Computed values

Crystal & System & Functional & Remark & Result \\
\hline
V_N near the Si$_3$N$_4$/GaN interface on the polar faces of GaN & Si$_3$N$_4$/GaN interface #2 (N-polar, (000$\bar{1}$)), 1.4 Å on the amorphous Si$_3$N$_4$ side, bonded to 3 Si, E$_F$ at the valence-band top of GaN, N$_2$ molecules as reference & HSE & one site in one model; not converged with the cell's size; not checked against measurements & ΔE$_f$, charge state -1 5.51 eV \\
B31 RhSi & - & RPBE & not checked against measurements & G/A (ballistic) across (111) 0.312 ×10¹⁵ S/m²; ballistic conductance per area, mean over all planes 0.253 ×10¹⁵ S/m² \\
gas-phase dissociative ionization e⁻ + SiH2(tBu) → SiH2⁺ + tBu + 2 e⁻ & - & B2GP-PLYP-D3(BJ)//ωB97X-D3(BJ) & not checked against measurements & thermochemical threshold at 0 K 11.30 eV \\
gas-phase dissociative ionization e⁻ + ZnEt2(SMe2) → ZnEt2 + Me2S⁺ + 2 e⁻ & - & PBE0-D3(BJ)//ωB97X-D3(BJ) & not checked against measurements & thermochemical threshold at 0 K 8.75 eV \\